Simulation summary

| compound | symmetry | system | theory | result |
|---|---|---|---|---|
| GaInN4Sc2 | Cmmm, no. 65 | - | SevenNet-0 (machine-learned potential) | shear modulus (Hill average) 101.1 GPa; Young's modulus (Hill average) 260.3 GPa |
| HfZrGe2O8 | Pm | - | DFT-PBE | electron effective mass 0.70 electron masses |
| Zr3GeO8 | Pmmm | +3% uniaxial strain along [010] | HSE06@PBE | theoretical smallest direct gap 2.985 eV |
| Li3AgAuBr5 | Imm2 | - | PBE+D3(BJ) | formation energy -1.10 eV per atom |